DFT results

Formula  Space group  System  Functional  Ionisation energy [eV]
triclinic CuC5N2H5I(121)  P-1, #2  top layer I, then H and 2 H, from the bulk band edges  r²SCAN+rVV10  5.05
monoclinic LaY7O12(110)  C2/c, #15  top layer YO2, then Y2O2, YO2 and O, from the bulk band edges  r²SCAN  5.08
SrNiF6  R-3m  (10-10) surface, ending in F (out of 3 F) over 2 F (out of 3 F) and SrNi, from the bulk band edges  r²SCAN+U  9.87
chalcopyrite AgInS2  I-42d  (110) surface, ending in AgInS2 over AgInS2, from the bulk band edges  HSE06  6.37
γ-manganese(II) selenide(10-10)  -  top layer MnSe, then MnSe, from the bulk band edges  HSE06  6.82
monoclinic ordered Cd0.5Zn0.5Te0.25Se0.75(11-1)  C2, #5  top layer ZnSe, then CdSe, from the bulk band edges  r²SCAN+rVV10  5.75
RbAuO  I4/mmm  (110) surface, ending in Rb2AuO2 over 2 Au, from the bulk band edges  r²SCAN  3.35
rhombohedral Ca3WO6 (tricalcium tungstate)  R-3, #148  (11-20) facet, top layer half a layer of O, then 2 Ca, 2 O and Ca, from the bulk band edges  HSE06  5.84